First-principles data

CdMg4S5 (R3m), I(S) defect (site 1 of 5), 6.67% I-doped by PBE -> a 4.110 Å, cell length c 50.88 Å, average bond length at the dopant site (4 nearest neighbors) 2.990 Å, volume change per atom 4.758 %
beta-Ge3N4 (0001) (P6_3/m), 4.6 Å thin film by LDA -> EA 5.9 eV
tetragonal LaOCl (P4/nmm) by PBEsol -> formation energy from the elements -3.3 eV per atom; vs experimental value: formation enthalpy = -1018.8 kJ/mol (tetragonal, 298 K)
Al4GaIn5Sb10 (Pm) by PBEsol -> formation energy referenced to the Cm phases of Ga3Al2Sb5 and In3Al2Sb5 2.273 meV/atom